With PET-OMat-S (machine-learned potential), we obtain for the (110) MgScZnIn surface (F-43m, No. 216) (12.0 Å film) a specific surface energy of 0.7 J/m2. Calculations on the point defect Pb_{Al} in LiCd2AlSe4 (I-4, No. 82) (1 in 5) with r2SCAN+rVV10 yield a ΔE_sub of 2.5 eV. Calculations on ordered ZnS0.5Se0.5 (Cm, No. 8) with DD-r2SCANH yield a computed largest eigenvalue gap in the neighborhood of the Fermi level of 3.025 eV and a computed occupied-unoccupied gap of 3.025 eV. With BEEF-vdW, we obtain for the (010) surface of NiIn2 (Fddd) (9.4 Å film) an electron work function of 4.3 eV. Calculations on Au substituting for Ag (next to 6 Ag and 6 Co) in Co5Ag2Cu (P3m1) (25% Au) with DFT (PBEsol) yield a density of states N(E) averaged over approximately E_F ± 0.4 eV of 0.894 states/eV per atom, a spin polarization near E_F of -59.90 %, a net μ_spin per cell of 16.17 μ_B and a highest spin magnetic moment among all atomic sites of 1.731 μ_B. With PET-OMAD-S (machine-learned potential), we obtain for the (001) molybdenum disilicide surface (Pnma, No. 62) (12.5 Å film) a specific surface energy of 2.7 J/m2. Calculations on zirconium tungstate (P-3m1, No. 164) with rVV10 (remark: doubtful) yield a harmonic mean of the directional hole effective masses of 2.919 m₀. With PET-OMat-S (machine-learned potential), we obtain for the neutral point defect Cu_{Al} (9-fold site) in PtCu2Al2 (P3m1, No. 156) (30-atom cell, from the pure elements) an E_f of 1.0 eV. Calculations on the point defect P_{As} in B3As2Sb (I-4m2, No. 119) (1 in 10) with DFT (PBEsol) yield a ΔE_sub of -0.6 eV. With PBEsol+DMFT, we obtain for TiNb2As (I-4, No. 82) a largest long-lived d-shell local moment in the paramagnetic state of 0.127 μ_B, a maximum instantaneous local moment of a d shell of 1.749 μ_B and a quasiparticle mass enhancement factor m*/m_b of 1.141. Calculations on the (110) surface of MnFe4PtNi4 (P4mm) (3.6 Å film) with DFT (PBEsol) yield a magnetization M of 1.9 μB per atom. Calculations on Y2Ni2Te (P-6m2, No. 187) with DFT (PBEsol) yield a density of states N(E) averaged over approximately E_F ± 0.2 eV of 1.194 states/eV per atom, a polycrystalline shear modulus in the Voigt-Reuss-Hill approximation of 28.78 GPa, a modulus of elasticity (Hill average) of 77.66 GPa, a C11 of 121.0 GPa, a C12 of 68.45 GPa and a C13 of 64.26 GPa.